Simulation summary

| Formula | Space group | Functional | Remark | Computed lowest direct bandgap [eV] |
|---|---|---|---|---|
| trigonal NaYPo2 | No. 164 | DFT-HSE06 | - | 2.31 |
| rhombohedral Hg2InTaO6 | No. 148 | DFT-HSE06 | - | 2.57 |
| HfNF | Pbcm | DFT-r2SCAN | - | 2.78 |
| pyrochlore Sm2Hf2O7 | - | DFT-HSE06 | 4f levels left out | 5.22 |
| Cs2Ge2O3 | I213 | DFT-HSE06 | - | 2.44 |
| PrCd3P3 | P63/mmc | DFT-HSE06 | 4f levels left out | 1.45 |
| HgWO4 | C2/c | DFT-HSE06 | - | 4.06 |
| hexagonal SrCdOS | No. 186 | DFT-HSE06 | - | 3.00 |